Relaxed structures from a DFT study of O on C's site at the Frank partial of interstitial type in C (Fd-3m)

They can include metastable forms and reference structures, such as a clean host or a free molecule. Learned potentials proposed many of the starting structures, and made any amorphous part.

The defect in the dipole's cell (C623O), relaxed in r2SCAN:
624
Lattice="13.1884 -13.3421 0.0001 13.2961 13.3421 0.0001 0 0 10.0687" pbc="T T T"
C 16.697 -6.644 0.017
C 12.282 -6.465 0.006
C 18.18 -6.277 0.032
C 9.331 -6.064 0.006
C 13.755 -5.971 0.016
C 18.201 -4.729 0.037
C 9.314 -4.5 0.028
C 13.765 -4.434 0.037
C 19.683 -4.374 0.022
C 15.253 -3.979 0.046
C 10.794 -3.914 0.043
C 19.725 -2.832 0.015
C 15.331 3.924 0.045
C 12.343 4.423 0.046
C 16.806 4.523 0.032
C 12.348 5.965 0.021
C 16.782 6.089 0.007
C 7.924 6.245 0.04
C 13.824 6.47 0.008
C 9.404 6.626 0.024
C 9.426 8.156 0.001
C 15.271 -2.422 0.067
C 10.787 -2.345 0.073
C 16.751 -1.997 0.08
C 7.783 -1.938 0.083
C 12.296 -1.819 0.076
C 16.739 -0.38 0.131
C 12.312 -0.252 0.104
C 13.822 0.252 0.099
C 13.836 1.82 0.08
C 9.324 1.92 0.121
C 18.355 2.033 0.077
C 15.351 2.349 0.074
C 10.829 2.388 0.091
C 6.371 2.737 0.087
C 10.847 3.953 0.061
C 6.425 4.315 0.064
C 7.9 4.683 0.061
C 18.185 -0.123 0.167
C 9.333 0.305 0.186
C 7.854 -0.166 0.291
C 5.327 -0.901 1.01
C 3.871 -0.722 1.077
C 3.862 0.712 1.098
C 22.151 0.739 1.132
C 20.67 0.938 1.112
C 2.527 1.257 1.149
C 12.984 -12.577 1.169
C 15.845 -10.588 1.208
C 11.58 -10.527 1.203
C 13.003 -10.01 1.212
C 8.637 -8.682 1.233
C 13.011 -8.497 1.237
C 10.092 -8.061 1.24
C 14.47 -8.021 1.247
C 7.138 -6.291 1.248
C 7.117 -4.739 1.249
C 4.116 -3.132 1.194
C 21.93 -3.103 1.226
C 23.421 -2.745 1.213
C 5.547 -2.386 1.185
C 23.515 -1.24 1.176
O 18.856 -0.857 1.167
C 22.151 -0.692 1.15
C 24.897 1.279 1.169
C 20.547 2.441 1.213
C 4.155 3.109 1.223
C 21.982 3.161 1.211
C 18.977 6.333 1.249
C 11.626 8.019 1.249
C 16.013 8.082 1.235
C 13.086 8.502 1.236
C 17.47 8.715 1.223
C 13.087 10.017 1.21
C 14.51 10.539 1.195
C 14.478 12.074 1.159
C 13.093 12.585 1.17
C 17.393 -8.734 1.255
C 18.911 -6.866 1.298
C 10.074 -6.53 1.26
C 14.487 -6.503 1.27
C 15.967 -6.08 1.282
C 11.544 -5.963 1.271
C 20.406 -4.952 1.285
C 15.985 -4.542 1.3
C 11.54 -4.416 1.295
C 17.464 -4.15 1.307
C 8.569 -4.028 1.291
C 13.032 -3.899 1.304
C 17.492 -2.603 1.317
C 8.537 -2.414 1.331
C 13.043 -2.344 1.329
C 18.969 -2.264 1.25
C 14.555 -1.853 1.337
C 10.04 -1.83 1.343
C 16.118 1.829 1.337
C 13.087 2.343 1.334
C 17.622 2.427 1.34
C 13.088 3.9 1.309
C 8.623 4.088 1.331
C 17.56 4.06 1.3
C 14.581 4.424 1.296
C 10.112 4.508 1.314
C 19.003 4.784 1.257
C 5.697 4.926 1.301
C 14.568 5.973 1.271
C 10.13 6.059 1.288
C 11.614 6.495 1.274
C 16.037 6.552 1.259
C 7.195 6.84 1.297
C 8.702 8.73 1.256
C 14.573 -0.278 1.364
C 10.068 -0.235 1.406
C 16.099 0.22 1.382
C 11.569 0.274 1.373
C 11.574 1.846 1.35
C 7.088 2.09 1.418
C 8.587 2.496 1.37
C 7.121 0.433 1.664
C 5.729 -0.067 2.159
C 4.633 1.046 2.345
C 13.664 -12.065 2.429
C 3.35 -2.727 2.439
C 3.242 -1.241 2.367
C 21.381 -1.012 2.422
C 1.851 -0.753 2.403
C 24.227 -0.743 2.422
C 20.262 0.267 2.396
C 1.847 0.755 2.411
C 24.233 0.767 2.413
C 22.846 1.263 2.395
C 12.415 12.074 2.429
C 13.708 -10.528 2.464
C 15.152 -10.05 2.473
C 10.864 -10.027 2.468
C 15.19 -8.553 2.5
C 10.839 -8.522 2.493
C 16.674 -8.162 2.517
C 12.287 -7.986 2.502
C 7.874 -6.724 2.509
C 16.7 -6.638 2.537
C 12.286 -6.46 2.524
C 9.333 -6.062 2.524
C 13.762 -5.963 2.534
C 9.315 -4.498 2.546
C 6.38 -4.311 2.495
C 6.32 -2.756 2.481
C 19.718 -2.745 2.548
C 21.211 -2.503 2.479
C 4.863 2.515 2.476
C 19.812 2.841 2.516
C 22.749 2.753 2.456
C 19.746 4.37 2.512
C 16.808 4.526 2.549
C 21.196 5.087 2.501
C 12.348 5.965 2.537
C 16.783 6.091 2.523
C 13.824 6.469 2.524
C 9.403 6.627 2.541
C 18.242 6.765 2.507
C 13.817 7.996 2.499
C 9.425 8.158 2.517
C 18.215 8.298 2.49
C 15.266 8.541 2.487
C 10.906 8.555 2.501
C 15.234 10.045 2.459
C 10.936 10.057 2.474
C 12.38 10.536 2.462
C 18.183 -6.268 2.556
C 18.204 -4.711 2.564
C 13.775 -4.421 2.557
C 19.674 -4.334 2.555
C 15.274 -3.959 2.566
C 10.795 -3.913 2.56
C 15.308 -2.387 2.588
C 10.789 -2.344 2.59
C 7.783 -1.938 2.6
C 16.838 -1.927 2.597
C 12.3 -1.817 2.593
C 12.317 -0.252 2.619
C 16.886 -0.313 2.631
C 13.833 0.253 2.613
C 13.842 1.82 2.593
C 9.325 1.92 2.638
C 18.427 2.016 2.646
C 15.358 2.347 2.584
C 10.829 2.388 2.608
C 6.371 2.737 2.605
C 15.333 3.924 2.558
C 10.847 3.953 2.578
C 6.424 4.316 2.582
C 12.343 4.423 2.562
C 7.9 4.685 2.579
C 7.922 6.248 2.558
C 9.333 0.305 2.703
C 7.854 -0.166 2.809
C 18.745 0.407 2.885
C 5.326 -0.901 3.527
C 3.87 -0.722 3.594
C 22.223 -0.688 3.649
C 3.862 0.712 3.615
C 22.262 0.754 3.643
C 20.846 0.995 3.619
C 12.99 -12.576 3.685
C 15.846 -10.587 3.725
C 11.585 -10.524 3.721
C 13.007 -10.007 3.729
C 4.116 -3.131 3.711
C 21.932 -3.102 3.743
C 23.431 -2.746 3.726
C 5.547 -2.386 3.703
C 23.556 -1.246 3.678
C 2.527 1.257 3.666
C 24.907 1.281 3.685
C 20.596 2.464 3.747
C 4.155 3.11 3.741
C 22.003 3.176 3.736
C 17.47 8.715 3.74
C 13.089 10.017 3.726
C 14.511 10.539 3.711
C 14.48 12.074 3.675
C 13.096 12.586 3.684
C 8.648 -8.674 3.753
C 17.394 -8.732 3.773
C 13.015 -8.492 3.754
C 10.098 -8.055 3.759
C 14.476 -8.014 3.764
C 18.912 -6.861 3.816
C 10.078 -6.527 3.778
C 14.495 -6.492 3.787
C 7.138 -6.29 3.767
C 15.98 -6.062 3.799
C 11.547 -5.959 3.789
C 20.405 -4.936 3.805
C 7.117 -4.739 3.767
C 16.006 -4.509 3.819
C 11.543 -4.413 3.812
C 17.496 -4.095 3.83
C 8.569 -4.028 3.808
C 13.037 -3.894 3.82
C 8.537 -2.414 3.848
C 13.049 -2.339 3.843
C 14.568 -1.842 3.849
C 16.115 1.843 3.848
C 13.088 2.344 3.848
C 13.088 3.9 3.824
C 8.623 4.089 3.847
C 17.554 4.067 3.817
C 14.581 4.424 3.812
C 10.112 4.508 3.83
C 19.001 4.788 3.778
C 5.698 4.928 3.819
C 14.568 5.973 3.787
C 10.13 6.06 3.805
C 18.976 6.334 3.769
C 11.614 6.495 3.79
C 16.037 6.553 3.776
C 7.195 6.848 3.814
C 11.626 8.019 3.765
C 16.013 8.083 3.752
C 13.087 8.502 3.752
C 8.704 8.734 3.772
C 17.545 -2.487 3.857
C 19.032 -2.071 3.886
C 10.041 -1.829 3.86
C 14.591 -0.272 3.866
C 10.069 -0.234 3.922
C 16.134 0.243 3.88
C 11.571 0.274 3.887
C 11.575 1.846 3.865
C 7.088 2.09 3.935
C 8.587 2.497 3.887
C 17.604 2.46 3.862
C 19.061 -0.326 4.221
C 7.121 0.433 4.181
C 5.729 -0.067 4.676
C 20.423 0.126 4.753
C 13.666 -12.065 4.948
C 3.242 -1.241 4.885
C 21.478 -1.019 4.904
C 1.851 -0.753 4.921
C 24.243 -0.744 4.941
C 1.848 0.755 4.929
C 24.253 0.767 4.942
C 4.632 1.046 4.862
C 22.877 1.265 4.921
C 12.424 12.073 4.949
C 13.709 -10.527 4.982
C 10.872 -10.025 4.989
C 15.153 -10.049 4.99
C 10.843 -8.521 5.011
C 15.192 -8.55 5.017
C 16.676 -8.158 5.033
C 12.29 -7.983 5.019
C 7.872 -6.726 5.026
C 12.288 -6.458 5.041
C 9.333 -6.062 5.041
C 6.38 -4.31 5.012
C 6.32 -2.756 4.998
C 3.349 -2.726 4.957
C 21.239 -2.5 4.997
C 4.863 2.515 4.993
C 19.803 2.809 5.026
C 22.763 2.754 4.979
C 19.736 4.357 5.028
C 21.195 5.083 5.018
C 16.78 6.093 5.041
C 13.824 6.469 5.041
C 18.241 6.766 5.025
C 13.817 7.996 5.016
C 9.427 8.158 5.033
C 18.215 8.299 5.008
C 15.265 8.542 5.004
C 10.908 8.554 5.018
C 15.234 10.045 4.976
C 10.941 10.055 4.991
C 12.385 10.535 4.98
C 16.704 -6.631 5.053
C 18.187 -6.259 5.071
C 13.764 -5.96 5.051
C 18.212 -4.693 5.08
C 9.315 -4.499 5.063
C 13.777 -4.419 5.072
C 19.684 -4.321 5.078
C 15.274 -3.952 5.082
C 10.796 -3.912 5.077
C 19.738 -2.73 5.088
C 15.301 -2.384 5.106
C 10.789 -2.344 5.106
C 7.783 -1.938 5.117
C 16.806 -1.916 5.127
C 12.301 -1.816 5.108
C 12.318 -0.251 5.131
C 13.834 0.256 5.125
C 13.838 1.822 5.108
C 18.341 1.988 5.137
C 10.829 2.388 5.124
C 15.348 2.352 5.101
C 6.371 2.738 5.122
C 15.328 3.927 5.076
C 10.847 3.953 5.094
C 6.425 4.316 5.099
C 12.343 4.423 5.078
C 16.802 4.53 5.066
C 7.9 4.685 5.095
C 12.348 5.965 5.054
C 7.923 6.25 5.074
C 9.404 6.627 5.057
C 16.812 -0.293 5.195
C 9.333 0.305 5.219
C 9.325 1.92 5.155
C 7.854 -0.166 5.325
C 18.276 0.202 5.336
C 5.326 -0.901 6.045
C 3.87 -0.722 6.112
C 3.861 0.712 6.133
C 22.24 0.743 6.148
C 20.789 0.93 6.08
C 12.992 -12.576 6.209
C 15.846 -10.587 6.242
C 11.587 -10.525 6.241
C 13.008 -10.007 6.248
C 4.115 -3.131 6.229
C 23.439 -2.749 6.246
C 5.546 -2.386 6.22
C 23.57 -1.249 6.201
C 22.242 -0.696 6.165
C 2.526 1.257 6.185
C 24.911 1.28 6.21
C 20.57 2.422 6.244
C 21.994 3.159 6.248
C 13.09 10.017 6.244
C 14.512 10.539 6.23
C 14.481 12.074 6.195
C 13.099 12.585 6.206
C 8.641 -8.684 6.268
C 17.394 -8.732 6.289
C 13.015 -8.493 6.272
C 10.095 -8.06 6.276
C 14.475 -8.015 6.281
C 18.913 -6.86 6.331
C 10.076 -6.53 6.295
C 14.494 -6.493 6.303
C 7.137 -6.292 6.283
C 15.978 -6.064 6.315
C 11.546 -5.961 6.305
C 20.409 -4.94 6.321
C 7.117 -4.739 6.283
C 16.002 -4.513 6.334
C 11.541 -4.415 6.328
C 17.49 -4.1 6.345
C 8.568 -4.029 6.325
C 13.034 -3.896 6.337
C 21.944 -3.106 6.259
C 4.155 3.11 6.257
C 13.086 3.901 6.342
C 17.547 4.064 6.331
C 14.578 4.425 6.33
C 10.112 4.508 6.347
C 18.997 4.781 6.292
C 5.698 4.928 6.334
C 14.567 5.974 6.305
C 10.131 6.059 6.321
C 18.975 6.332 6.285
C 11.615 6.495 6.307
C 16.035 6.554 6.293
C 7.197 6.846 6.329
C 11.628 8.019 6.282
C 16.012 8.084 6.269
C 13.087 8.501 6.27
C 8.709 8.73 6.288
C 17.469 8.716 6.258
C 17.528 -2.504 6.374
C 8.537 -2.414 6.364
C 13.043 -2.341 6.36
C 19.022 -2.098 6.414
C 10.04 -1.829 6.376
C 14.553 -1.845 6.368
C 14.563 -0.271 6.393
C 10.068 -0.234 6.438
C 16.059 0.239 6.418
C 11.569 0.275 6.404
C 11.574 1.846 6.382
C 16.087 1.843 6.374
C 13.085 2.344 6.366
C 17.583 2.448 6.374
C 8.588 2.496 6.403
C 8.623 4.088 6.364
C 7.088 2.09 6.452
C 18.984 -0.416 6.675
C 7.121 0.433 6.698
C 5.729 -0.067 7.193
C 20.366 0.088 7.211
C 3.242 -1.241 7.403
C 21.456 -1.034 7.402
C 1.85 -0.753 7.441
C 1.846 0.755 7.449
C 4.632 1.045 7.38
C 22.848 1.258 7.435
C 13.663 -12.066 7.469
C 13.708 -10.528 7.501
C 15.152 -10.05 7.508
C 10.865 -10.029 7.505
C 15.191 -8.552 7.534
C 10.838 -8.525 7.528
C 16.674 -8.161 7.549
C 12.286 -7.987 7.536
C 7.871 -6.73 7.542
C 6.38 -4.31 7.529
C 6.32 -2.756 7.515
C 3.349 -2.727 7.475
C 21.235 -2.515 7.509
C 24.239 -0.746 7.464
C 24.236 0.764 7.46
C 4.863 2.515 7.51
C 22.751 2.747 7.494
C 19.791 2.789 7.53
C 19.733 4.348 7.538
C 21.191 5.077 7.532
C 18.24 6.765 7.54
C 13.817 7.996 7.535
C 18.214 8.298 7.524
C 15.265 8.542 7.522
C 10.909 8.553 7.536
C 15.233 10.045 7.495
C 10.942 10.054 7.51
C 12.385 10.535 7.5
C 12.421 12.074 7.471
C 16.701 -6.636 7.569
C 12.285 -6.462 7.558
C 18.184 -6.267 7.585
C 9.331 -6.065 7.558
C 13.76 -5.964 7.567
C 18.208 -4.707 7.592
C 9.314 -4.5 7.579
C 13.771 -4.425 7.589
C 19.684 -4.341 7.589
C 15.265 -3.962 7.598
C 10.794 -3.914 7.593
C 19.732 -2.763 7.6
C 15.286 -2.396 7.622
C 10.786 -2.345 7.623
C 7.783 -1.938 7.634
C 16.784 -1.938 7.641
C 12.294 -1.819 7.625
C 13.813 0.253 7.646
C 13.829 1.822 7.63
C 18.335 1.974 7.637
C 10.829 2.388 7.642
C 15.338 2.352 7.625
C 6.371 2.737 7.638
C 15.325 3.927 7.596
C 10.847 3.953 7.612
C 6.425 4.315 7.615
C 12.342 4.424 7.597
C 16.8 4.529 7.582
C 7.901 4.683 7.611
C 12.348 5.965 7.572
C 16.779 6.093 7.557
C 7.924 6.244 7.59
C 13.824 6.47 7.559
C 9.405 6.625 7.574
C 9.429 8.155 7.551
C 12.309 -0.252 7.651
C 16.777 -0.313 7.708
C 9.333 0.305 7.736
C 9.325 1.92 7.672
C 7.854 -0.166 7.842
C 18.246 0.152 7.814
C 5.326 -0.901 8.562
C 3.871 -0.722 8.629
C 20.747 0.922 8.6
C 12.981 -12.577 8.728
C 4.115 -3.132 8.746
C 5.547 -2.386 8.737
C 23.547 -1.249 8.719
C 22.209 -0.702 8.681
C 3.862 0.712 8.65
C 22.202 0.735 8.663
C 2.527 1.256 8.702
C 24.892 1.278 8.729
C 14.51 10.539 8.749
C 14.477 12.074 8.715
C 13.091 12.585 8.727
C 15.845 -10.588 8.759
C 11.579 -10.528 8.758
C 13.003 -10.01 8.765
C 8.637 -8.687 8.783
C 17.393 -8.735 8.806
C 13.011 -8.496 8.789
C 10.092 -8.063 8.792
C 14.472 -8.019 8.798
C 18.911 -6.869 8.846
C 10.074 -6.532 8.812
C 14.489 -6.5 8.82
C 7.137 -6.293 8.799
C 15.972 -6.073 8.831
C 11.543 -5.964 8.822
C 20.41 -4.962 8.832
C 7.117 -4.74 8.8
C 15.992 -4.528 8.849
C 11.538 -4.418 8.845
C 8.568 -4.029 8.842
C 21.939 -3.112 8.775
C 23.432 -2.751 8.764
C 20.555 2.418 8.757
C 4.155 3.109 8.774
C 21.983 3.156 8.762
C 17.547 4.065 8.842
C 14.579 4.425 8.849
C 18.997 4.779 8.805
C 14.567 5.974 8.824
C 10.131 6.059 8.84
C 18.975 6.331 8.799
C 11.614 6.495 8.826
C 16.036 6.552 8.811
C 7.198 6.835 8.843
C 11.627 8.019 8.801
C 16.013 8.082 8.787
C 13.087 8.502 8.788
C 8.707 8.724 8.804
C 17.47 8.715 8.775
C 13.088 10.017 8.763
C 17.48 -4.123 8.855
C 13.028 -3.902 8.854
C 17.512 -2.541 8.877
C 8.537 -2.414 8.882
C 13.037 -2.346 8.877
C 19.02 -2.154 8.89
C 14.54 -1.857 8.885
C 10.04 -1.83 8.894
C 14.55 -0.278 8.909
C 16.04 0.216 8.931
C 11.567 0.274 8.924
C 11.573 1.846 8.902
C 16.088 1.834 8.894
C 13.084 2.344 8.886
C 17.586 2.44 8.885
C 8.588 2.496 8.921
C 13.086 3.901 8.861
C 8.623 4.088 8.881
C 10.112 4.508 8.865
C 5.697 4.925 8.85
C 10.067 -0.234 8.957
C 7.088 2.09 8.969
C 18.957 -0.487 9.099
C 7.122 0.433 9.215
C 5.73 -0.067 9.71
C 20.312 0.068 9.735
C 3.242 -1.241 9.92
C 21.413 -1.036 9.927
C 4.633 1.045 9.897
C 13.662 -12.066 9.983
C 13.707 -10.529 10.017
C 15.151 -10.052 10.024
C 10.858 -10.033 10.021
C 10.834 -8.527 10.044
C 6.38 -4.311 10.046
C 6.32 -2.756 10.032
C 3.349 -2.727 9.991
C 21.22 -2.527 10.025
C 1.851 -0.753 9.957
C 24.213 -0.744 9.985
C 1.846 0.754 9.964
C 24.21 0.763 9.98
C 22.809 1.253 9.96
C 4.863 2.515 10.028
C 22.738 2.744 10.011
C 19.786 2.806 10.046
C 21.191 5.08 10.048
C 18.215 8.297 10.041
C 15.266 8.541 10.039
C 15.234 10.044 10.011
C 10.936 10.057 10.029
C 12.379 10.536 10.018
C 12.407 12.075 9.991
C 15.189 -8.555 10.051
C 16.671 -8.165 10.067
C 12.283 -7.99 10.053
C 7.871 -6.728 10.058
C 19.736 4.359 10.053
C 18.242 6.763 10.057
C 13.817 7.996 10.052
C 10.906 8.554 10.055
